DFT results

[PBE+D3(BJ)] CdGeI6 in P312, sheet, 3 layers (remark: doubtful: the gap is so narrow that the bands may be crossed or inverted): calculated band gap = 0.03 eV
[LDA] Al in Fm-3m: DOS near E_F (about ±0.2 eV) = 0.399 states/eV per atom, mean Fermi speed = 14.36 10⁵ m/s
[r2SCAN] PtNiGeSi in P2_1/m: heat of formation = -0.48 eV atom⁻¹
[PBE] CuSn3O4 in Pmm2, neutral vacancy on the oxygen sublattice (next to 2 Cu and 2 Sn), 32 atoms per supercell: DOS near E_F (about ±0.4 eV) = 0.175 states/eV per atom
[PBE] NiZnAs2Te2 in Pmn2_1 (remark: doubtful: it includes the strain energy of another functional's geometry): heat of formation = -0.08 eV atom⁻¹
[PBE] fluorite-type CoSi2 in Fm-3m, (111) surface, 18.4 Å film (remark: doubtful: it includes the strain energy of another functional's geometry): surface energy σ = 1.46 J m⁻²
[PET-OMAD-S (machine-learned potential)] 4H-silicon carbide in P6_3mc, nitrogen substituting for carbon (site 1 of 2), 1 out of 16: substitution energy E_sub = -1.39 eV
[PBEsol] InGaBP3 in P3m1, (11-20) facet, film thickness 7.5 Å: electron affinity = 4.27 eV